Simulation summary

[SCAN+rVV10] trigonal WNbSeTe3 [P3m1, no. 156]: energy of formation = -0.31 eV/atom